First-principles data

Within DFT-HSE06, FeSiO3 (space group C2/c) (spins ferromagnetic) is found to have a net moment of 0.80 μB/atom.